ZrCl4 adsorbed on Si(111), with one F on each top Si atom (coverage 0.87 per nm², intact) was studied in r2SCAN+rVV10 (remark: an idealized termination; at best metastable, as a reacted form is lower in r2SCAN+rVV10), where its deformation energy of the surface equals 0.02 eV, its deformation energy of the adsorbate equals 0.04 eV, its interaction energy of the deformed adsorbate and surface equals -0.43 eV, its nonlocal dispersion term of the adsorption energy equals -0.29 eV, its zero-point energy change on adsorption equals 0.01 eV and its highest harmonic wavenumber of the adsorbate equals 420 cm-1.
Within r2SCAN+rVV10, tBuNH2 adsorbed on bare monoclinic HfO2(-111) (molecular adsorption, coverage 0.76 nm⁻²) is found to have a deformation energy of the surface of 0.35 eV, a deformation energy of the adsorbate of 0.08 eV, an interaction energy of the deformed adsorbate and surface of -2.19 eV and a nonlocal dispersion term of the adsorption energy of -0.45 eV.